Relaxed structures from a DFT study of Zn on Hf's site in HfZrO4 (P21)

They can include metastable forms and reference structures, such as a clean host or a free molecule. Learned potentials proposed many of the starting structures, and made any amorphous part.

A periodic cell (Hf15O64ZnZr16, charge +2), relaxed in r2SCAN with forces of up to 0.38 eV/Å left:
96
Lattice="-0.0046 0 10.5321 10.0993 0 5.2652 -0.0023 10.1551 5.266" pbc="T T T"
O 2.345 0.876 1.769
Zr 1.109 2.615 2.445
O 2.863 3.236 3.341
O 0.189 1.287 3.84
O 5.271 1.246 3.858
O 0.216 6.361 3.868
O 0.197 3.836 4.045
O 2.816 0.794 4.479
O 7.911 0.747 4.567
Hf 3.86 2.561 5.079
Hf 1.182 0.053 5.449
Hf 1.152 5.125 5.361
O 7.245 3.224 5.99
O 2.258 3.41 6.027
O 2.267 7.292 6.215
O 4.842 1.221 6.403
O 4.891 6.258 6.44
O 9.815 1.362 6.542
O 4.902 3.736 6.704
O 2.268 6.046 7.057
O 7.131 0.636 7.211
O 7.223 5.797 7.166
O 2.18 0.762 7.268
Zr 1.163 2.595 7.736
Zr 6.239 7.603 7.698
Zr 6.235 2.46 7.756
Zr 1.032 7.72 7.895
Zr 8.917 0.045 8.037
Zr 3.982 5 8.092
Zr 8.902 5.122 8.057
Zr 3.966 10.145 8.09
O 7.93 3.27 8.588
O 7.914 8.31 8.588
O 2.808 8.435 8.625
O 2.863 3.258 8.698
O 0.081 1.367 9.026
O 4.913 1.211 9.134
O 5.248 6.312 9.097
O 0.16 6.384 9.168
O 5.26 3.778 9.345
O 0.211 3.87 9.324
O 5.235 8.852 9.292
O 0.149 8.953 9.401
O 2.803 5.868 9.711
O 7.798 0.818 9.762
O 7.929 5.825 9.83
Hf 8.918 2.562 10.341
Hf 3.857 7.587 10.328
Hf 8.959 7.63 10.356
Zn 0.731 0.09 10.54
Hf 3.864 2.598 10.475
Hf 6.181 0.001 10.666
Hf 1.162 5.142 10.72
Hf 6.267 5.073 10.694
Hf 6.254 10.147 10.659
O 2.531 0.783 10.817
O 7.272 3.285 11.24
O 7.293 8.363 11.215
O 2.236 3.449 11.313
O 2.297 8.481 11.33
O 4.901 1.274 11.737
O 9.919 1.304 11.68
O 4.866 6.324 11.669
O 9.896 6.365 11.779
O 4.894 3.78 11.919
O 9.937 3.854 11.908
O 4.904 8.826 11.874
O 10.005 8.921 11.942
O 7.201 0.69 12.421
O 7.205 5.763 12.443
O 2.197 5.931 12.403
Zr 6.263 2.536 13.001
Zr 6.309 7.6 12.955
Zr 1.161 7.698 13.022
Zr 3.897 10.026 13.155
Zr 8.9 0.016 13.299
Zr 3.826 5.038 13.265
Zr 8.914 5.095 13.325
O 8.01 8.29 13.839
O 7.93 3.288 13.888
O 2.823 8.431 14.1
O 5.251 6.315 14.341
O 5.319 8.857 14.494
O 5.234 3.781 14.591
O 0.14 8.883 14.553
O 2.905 5.705 15.005
O 7.895 5.821 15.106
Hf 4.031 7.48 15.513
Hf 8.938 2.565 15.611
Hf 8.88 7.632 15.662
Hf 6.264 4.991 15.956
O 7.205 8.382 16.473
O 9.902 6.411 17.027
O 4.778 8.842 17.119
O 9.911 3.887 17.173
O 9.922 8.923 17.19

A periodic cell (Hf31O128ZnZr32, charge +2), relaxed in r2SCAN:
192
Lattice="10.1016 -10.1551 -0.0009 -10.1016 -10.1551 0.0009 -10.097 0 -10.5312" pbc="T T T"
Zn -19.458 -10.081 -10.503
Hf -13.921 -15.299 -10.365
Hf -13.998 -10.168 -10.366
Hf -3.886 -10.16 -10.369
Hf -8.928 -10.136 -10.357
Hf -13.968 -5.064 -10.363
Hf -8.954 -5.05 -10.432
Hf -8.938 -15.176 -10.347
O -17.645 -9.399 -10.235
O -7.896 -16.907 -9.758
O -12.966 -11.947 -9.84
O -7.892 -11.917 -9.813
O -2.832 -11.946 -9.82
O -12.933 -6.855 -9.807
O -2.835 -6.897 -9.819
O -7.86 -6.777 -9.797
O -7.843 -2.886 -9.587
O -5.242 -13.96 -9.346
O -10.299 -13.912 -9.309
O -15.279 -8.867 -9.306
O -10.301 -8.858 -9.341
O -5.251 -8.889 -9.345
O -5.19 -3.868 -9.332
O -10.311 -3.808 -9.278
O -15.401 -11.466 -9.193
O -0.261 -8.795 -9.242
O -5.23 -16.494 -9.117
O -10.293 -16.427 -9.125
O -10.284 -11.392 -9.117
O -5.233 -11.427 -9.117
O -0.089 -11.407 -9.106
O -5.191 -6.374 -9.098
O -10.246 -6.317 -9.141
O -7.744 -19.445 -8.76
O -7.825 -4.113 -8.746
O -12.977 -14.525 -8.6
O -2.906 -14.533 -8.605
O -7.939 -14.448 -8.603
O -12.992 -9.48 -8.608
O -2.919 -9.477 -8.592
O -7.931 -9.406 -8.61
Zr -8.983 -17.677 -8.068
Zr -13.93 -12.7 -8.085
Zr -3.859 -12.683 -8.061
Zr -13.94 -7.605 -8.057
Zr -8.913 -7.592 -8.064
Zr -3.835 -7.646 -8.057
Zr -8.923 -12.649 -8.048
Zr -9.056 -2.461 -7.888
Zr -11.279 -15.185 -7.704
Zr -6.259 -15.212 -7.734
Zr -16.22 -10.167 -7.696
Zr -11.28 -10.129 -7.72
Zr -6.233 -10.143 -7.74
Zr -1.174 -10.11 -7.746
Zr -11.302 -5.077 -7.745
Zr -6.095 -5.104 -7.69
O -7.234 -17.017 -7.164
O -12.241 -12.006 -7.192
O -2.134 -11.996 -7.197
O -12.229 -6.926 -7.196
O -2.157 -6.886 -7.172
O -7.214 -6.839 -7.174
O -7.264 -1.74 -7.205
O -7.229 -11.942 -7.139
O -4.884 -13.961 -6.681
O -9.912 -8.869 -6.68
O -4.886 -8.873 -6.675
O 0.218 -8.87 -6.667
O -4.841 -3.804 -6.662
O -9.917 -13.934 -6.641
O -14.931 -8.886 -6.642
O -9.933 -3.814 -6.642
O -9.908 -16.472 -6.462
O -4.852 -16.504 -6.479
O -14.949 -11.433 -6.49
O -4.846 -11.417 -6.465
O -9.891 -6.334 -6.464
O -9.895 -11.399 -6.431
O 0.141 -11.389 -6.409
O -4.851 -6.33 -6.443
O 2.828 -9.382 -6.077
O -7.286 -4.301 -6.055
O -7.267 -14.458 -5.962
O -2.21 -14.49 -5.973
O -12.291 -9.423 -5.955
O -2.202 -9.375 -5.977
O -7.265 -9.376 -5.937
O -2.196 -4.337 -5.933
Hf -6.23 -17.758 -5.452
Hf -11.275 -12.678 -5.415
Hf -6.214 -12.705 -5.445
Hf -1.201 -12.704 -5.406
Hf -11.258 -7.613 -5.431
Hf -6.233 -7.613 -5.419
Hf -1.179 -7.59 -5.427
Hf -6.236 -2.542 -5.443
Hf -3.873 -15.251 -5.107
Hf -8.93 -15.207 -5.075
Hf -13.97 -10.149 -5.077
Hf -8.926 -10.141 -5.077
Hf -3.863 -10.132 -5.129
Hf 1.18 -10.128 -5.094
Hf -8.918 -5.084 -5.082
Hf -3.857 -5.083 -5.05
O -2.839 -17.041 -4.57
O -2.837 -11.925 -4.568
O 2.199 -11.948 -4.586
O -2.852 -1.79 -4.556
O -7.879 -6.854 -4.529
O -2.864 -6.893 -4.525
O 2.216 -6.838 -4.547
O -7.811 -11.87 -4.436
O -5.228 -13.976 -4.077
O -0.18 -13.955 -4.061
O -10.264 -8.878 -4.09
O -5.246 -8.908 -4.087
O -0.211 -8.875 -4.072
O 4.83 -8.896 -4.075
O -5.272 -3.824 -4.082
O -0.199 -3.781 -4.034
O -5.214 -16.526 -3.88
O -0.183 -16.489 -3.861
O -5.198 -11.458 -3.89
O -10.275 -11.416 -3.862
O 4.855 -11.43 -3.877
O -0.183 -6.332 -3.862
O -0.17 -11.407 -3.846
O -5.232 -6.374 -3.82
O -2.865 -14.52 -3.362
O 2.172 -14.522 -3.354
O 2.158 -9.437 -3.381
O -2.906 -19.596 -3.345
O -7.937 -14.474 -3.342
O -2.932 -9.466 -3.324
O -2.904 -4.367 -3.327
O -7.935 -9.44 -3.195
Zr -3.865 -17.766 -2.794
Zr -3.798 -12.708 -2.822
Zr 1.187 -12.672 -2.795
Zr -8.942 -12.649 -2.764
Zr -3.9 -7.652 -2.755
Zr -8.935 -7.585 -2.767
Zr 1.176 -7.615 -2.805
Zr -3.893 -2.532 -2.794
Zr -6.21 -10.286 -2.594
Zr -6.252 -15.28 -2.515
Zr -1.168 -15.214 -2.455
Zr -11.312 -10.16 -2.474
Zr -1.184 -10.141 -2.477
Zr 3.866 -10.138 -2.47
Zr -1.2 -5.067 -2.467
Zr -6.253 -5.1 -2.446
O -2.187 -17.014 -1.905
O -2.124 -11.988 -1.928
O 2.88 -11.967 -1.92
O 2.892 -6.958 -1.944
O -2.18 -6.894 -1.921
O -2.195 -1.845 -1.914
O -7.239 -6.948 -1.818
O -7.279 -11.911 -1.679
O -10.032 -8.81 -1.486
O -4.84 -13.993 -1.428
O 0.184 -13.928 -1.392
O -5.177 -8.947 -1.373
O 0.144 -8.873 -1.41
O 5.226 -8.895 -1.409
O -4.88 -3.831 -1.414
O 0.197 -3.815 -1.387
O -4.79 -11.458 -1.27
O -4.859 -16.519 -1.194
O 0.197 -16.462 -1.184
O -9.963 -11.45 -1.228
O 0.191 -11.394 -1.187
O 5.229 -11.431 -1.199
O -4.849 -6.382 -1.161
O 0.197 -6.338 -1.205
O 2.921 -4.479 -0.766
O -2.195 -14.472 -0.693
O 2.841 -14.475 -0.706
O -2.299 -9.352 -0.735
O 2.822 -9.385 -0.715
O 7.885 -9.413 -0.69
O -2.186 -4.339 -0.69
Hf -6.066 -12.83 -0.261
Hf -1.164 -17.764 -0.176
Hf -1.16 -12.673 -0.162
Hf 3.864 -12.692 -0.163
Hf -1.186 -7.602 -0.175
Hf 3.867 -7.609 -0.168
Hf -1.175 -2.536 -0.153
Hf -6.234 -7.543 -0.043

A periodic cell (Hf15O64ZnZr16, charge +2), relaxed in HSE06 with forces of up to 0.13 eV/Å left:
96
Lattice="-0.0046 0 10.5321 10.0993 0 5.2652 -0.0023 10.1551 5.266" pbc="T T T"
O 2.355 0.871 1.748
Zr 1.107 2.607 2.443
O 2.846 3.251 3.337
O 5.267 1.244 3.844
O 0.186 1.283 3.826
O 0.215 6.359 3.857
O 0.184 3.832 4.037
O 2.825 0.792 4.472
O 7.921 0.744 4.555
Hf 3.852 2.555 5.076
Hf 1.189 0.043 5.447
Hf 1.15 5.116 5.365
O 7.235 3.222 5.997
O 2.245 3.397 6.028
O 2.269 7.259 6.239
O 4.855 1.222 6.409
O 4.9 6.261 6.449
O 9.828 1.357 6.545
O 4.901 3.74 6.716
O 2.276 6.066 7.054
O 7.153 0.662 7.206
O 7.242 5.815 7.164
O 2.2 0.775 7.274
Zr 6.233 2.462 7.747
Zr 1.164 2.594 7.735
Zr 6.241 7.6 7.7
Zr 1.032 7.711 7.898
Zr 8.919 0.041 8.034
Zr 3.984 4.998 8.097
Zr 8.901 5.114 8.058
Zr 3.963 10.136 8.089
O 7.907 3.285 8.591
O 7.895 8.33 8.589
O 2.791 8.45 8.619
O 2.848 3.277 8.694
O 0.085 1.363 9.015
O 4.913 1.214 9.121
O 5.246 6.312 9.086
O 0.156 6.381 9.158
O 5.246 3.784 9.337
O 0.197 3.866 9.318
O 5.221 8.854 9.285
O 0.14 8.948 9.392
O 2.811 5.867 9.705
O 7.814 0.809 9.755
O 7.937 5.825 9.817
Hf 8.912 2.553 10.34
Hf 3.852 7.582 10.331
Hf 8.954 7.628 10.356
Zn 0.729 0.088 10.544
Hf 3.859 2.598 10.473
Hf 1.166 5.137 10.718
Hf 6.271 5.073 10.694
Hf 6.259 10.144 10.659
O 2.531 0.781 10.846
O 7.262 3.285 11.249
O 7.285 8.361 11.227
O 2.223 3.44 11.319
O 2.288 8.476 11.336
O 4.912 1.273 11.743
O 9.938 1.303 11.686
O 4.877 6.326 11.677
O 9.899 6.361 11.787
O 4.89 3.779 11.928
O 9.937 3.849 11.919
O 4.906 8.829 11.885
O 10.013 8.919 11.954
O 7.227 0.715 12.416
O 7.225 5.783 12.441
O 2.214 5.939 12.405
Zr 6.262 2.53 12.999
Zr 6.307 7.599 12.957
Zr 1.164 7.689 13.022
Zr 3.902 10.025 13.155
Zr 8.903 0.012 13.303
Zr 3.826 5.037 13.269
Zr 8.918 5.088 13.324
O 7.987 8.311 13.844
O 7.911 3.301 13.885
O 2.816 8.442 14.087
O 5.247 6.318 14.331
O 0.135 8.883 14.548
O 5.308 8.86 14.49
O 5.223 3.782 14.582
O 2.911 5.705 15.001
O 7.901 5.818 15.094
Hf 4.025 7.484 15.512
Hf 8.935 2.559 15.609
Hf 8.878 7.625 15.661
Hf 6.187 10.152 15.934
Hf 6.264 4.991 15.955
O 7.197 8.377 16.485
O 9.913 6.407 17.035
O 4.782 8.842 17.134
O 9.913 3.881 17.19
O 9.927 8.92 17.203

A periodic cell (Hf15O64ZnZr16, charge +2), relaxed in DD-RSH-CAM:
96
Lattice="-0.0046 0 10.5321 10.0993 0 5.2652 -0.0023 10.1551 5.266" pbc="T T T"
O 2.37 0.896 1.752
Zr 1.108 2.599 2.451
O 2.823 3.274 3.359
O 5.256 1.237 3.828
O 0.167 1.272 3.81
O 0.2 6.346 3.841
O 0.169 3.818 4.052
O 2.814 0.806 4.466
O 7.907 0.761 4.537
Hf 3.848 2.547 5.082
Hf 1.195 0.029 5.442
Hf 1.15 5.104 5.361
O 7.253 3.239 6.015
O 2.263 3.418 6.046
O 2.294 7.269 6.265
O 4.869 1.216 6.396
O 4.917 6.254 6.425
O 9.835 1.353 6.534
O 4.916 3.733 6.735
O 2.283 6.064 7.043
O 7.263 5.836 7.148
O 7.173 0.681 7.187
O 2.22 0.794 7.261
Zr 1.167 2.582 7.738
Zr 6.242 7.59 7.7
Zr 6.237 2.453 7.754
Zr 1.039 7.699 7.905
Zr 8.916 0.029 8.028
Zr 3.976 4.985 8.093
Zr 8.895 5.101 8.053
Zr 3.961 10.125 8.088
O 7.886 3.303 8.607
O 7.872 8.355 8.602
O 2.775 8.469 8.632
O 2.833 3.287 8.708
O 0.075 1.353 9.004
O 4.906 1.214 9.102
O 5.227 6.309 9.062
O 0.138 6.368 9.139
O 0.181 3.856 9.334
O 5.205 8.85 9.295
O 5.228 3.787 9.352
O 0.138 8.929 9.4
O 7.797 0.823 9.741
O 2.793 5.884 9.694
O 7.917 5.843 9.796
Hf 8.905 2.535 10.345
Hf 3.85 7.573 10.338
Hf 8.947 7.613 10.355
Hf 3.862 2.592 10.483
Zn 0.72 0.08 10.555
Hf 1.169 5.127 10.714
Hf 6.274 5.065 10.691
Hf 6.263 10.136 10.654
O 2.525 0.802 10.856
O 7.303 8.377 11.242
O 7.276 3.302 11.264
O 2.245 3.46 11.342
O 2.308 8.495 11.351
O 4.928 1.265 11.73
O 9.957 1.297 11.671
O 4.891 6.319 11.654
O 9.914 6.353 11.767
O 4.9 3.769 11.944
O 9.951 3.841 11.938
O 4.924 8.824 11.896
O 10.02 8.911 11.976
O 7.254 0.742 12.401
O 7.246 5.806 12.422
O 2.231 5.959 12.388
Zr 6.265 2.519 13.001
Zr 6.309 7.593 12.962
Zr 1.17 7.678 13.028
Zr 3.903 10.016 13.145
Zr 3.811 5.026 13.265
Zr 8.913 5.075 13.316
O 7.888 3.324 13.901
O 7.966 8.334 13.859
O 2.812 8.455 14.081
O 5.223 6.314 14.303
O 5.301 8.853 14.502
O 5.206 3.777 14.6
O 0.12 8.871 14.559
O 2.884 5.734 14.98
O 7.879 5.838 15.073
Hf 4.02 7.47 15.504
Hf 8.928 2.547 15.608
Hf 8.873 7.612 15.661
Hf 6.194 10.142 15.934
Hf 6.269 4.979 15.95
O 7.217 8.395 16.502
O 9.926 6.401 17.018
O 4.8 8.836 17.149
O 9.932 3.876 17.21
O 9.947 8.914 17.22
Zr 8.899 10.153 18.565
